Computed values

compound, space group, system, method, lattice constant a [Å], unit-cell edge length c [Å], mean dopant–neighbour distance over the 6 closest atoms [Å], per-atom volume change ΔV/V_0 [%]
MgIn2HfO6, "R3, No. 146", "Ga-for-In substitution (Ga_In) (site 1 of 2), sublattice concentration 1/8", r2SCAN meta-GGA, 5.357, 14.38, 2.072, -1.419